DFT results

monoclinic In3Ga2AsSb4 (Cm), (010) surface, thickness t = 6.7 Å by MACE-MPA-0+D3(BJ) (machine-learned potential) -> surface energy γ 0.61 J m-2